Calculated properties

## tetragonal IrRh (space group P4/mmm, no. 123)
r²SCAN results
frequency of the lowest Γ-point optical mode (negative values denote imaginary frequencies): 167.9 cm^-1

## ScAlO3 (space group R32)
GGA-PBE results
frequency of the lowest Γ-point optical mode (negative values denote imaginary frequencies): 199.3 cm^-1

## Si5Ge3 (space group P-43m), -2.25% uniaxial strain along [110]
GGA-PBEsol results
frequency of the lowest Γ-point optical mode (negative values denote imaginary frequencies): 89.14 cm^-1

## KPdS6I (space group P312)
MACE-MPA-0 (machine-learned potential) results
frequency of the lowest Γ-point optical mode (negative values denote imaginary frequencies): 27.20 cm^-1

## cubic ordered Sc0.25Al0.75N (space group Pm-3m, no. 221), +3% strain along [110], no Poisson relaxation
PET-MAD-S 1.6 (machine-learned potential) results
frequency of the lowest Γ-point optical mode (negative values denote imaginary frequencies): 236.3 cm^-1

## cubic ZnS, +2% strain along [111], no Poisson relaxation
GGA-PBEsol results
frequency of the lowest Γ-point optical mode (negative values denote imaginary frequencies): 266.4 cm^-1
average high-frequency dielectric constant: 6.081
n_∞ (orientational average): 2.466
experiment: unstrained ZnS (zincblende, F-43m): electronic permittivity 5.07; unstrained ZnS (β, F-43m): refractive index 2.36 (single crystal, at 600 nm)

## hexagonal TiSiC2 (space group P63mc, no. 186), at the lattice parameters of HfSiC2
GGA-PBEsol results
frequency of the lowest Γ-point optical mode (negative values denote imaginary frequencies): 94.05 cm^-1

## tetragonal TaTiCo6 (space group P4/mmm, no. 123)
PET-OMat-S (machine-learned potential) results
frequency of the lowest Γ-point optical mode (negative values denote imaginary frequencies): 138.9 cm^-1

## tetragonal Pb3ZrHf2O9 (space group P4/mmm, no. 123)
SevenNet-0 (machine-learned potential) results
frequency of the lowest Γ-point optical mode (negative values denote imaginary frequencies): -124.8 cm^-1

## Na2O (space group Pn-3m), at 2 GPa
DFT-LDA results
frequency of the lowest Γ-point optical mode (negative values denote imaginary frequencies): -92.26 cm^-1

## hcp Cu (space group P63/mmc)
ADP (force field) results
frequency of the lowest Γ-point optical mode (negative values denote imaginary frequencies): 112.4 cm^-1

## Cs3BrI2 (space group P4/mmm)
DFT-LDA results
frequency of the lowest Γ-point optical mode (negative values denote imaginary frequencies): 32.27 cm^-1

## rhombohedral ordered K0.5Li0.5TaO3 (space group R32, no. 155)
GGA-PBEsol results
frequency of the lowest Γ-point optical mode (negative values denote imaginary frequencies): -155.3 cm^-1

## zincblende Si0.5Ge0.5 (space group F-43m, no. 216), (001) plane strained biaxially by -2.25%
GFN1-xTB (tight binding) results
frequency of the lowest Γ-point optical mode (negative values denote imaginary frequencies): 344.7 cm^-1

## monoclinic Li4GeCO6 (space group C2, no. 5)
MACE-MPA-0 (machine-learned potential) results
frequency of the lowest Γ-point optical mode (negative values denote imaginary frequencies): -78.03 cm^-1

## hexagonal ordered Ge0.75Si0.25 (space group P-6m2, no. 187)
Tersoff (force field) results
frequency of the lowest Γ-point optical mode (negative values denote imaginary frequencies): 78.24 cm^-1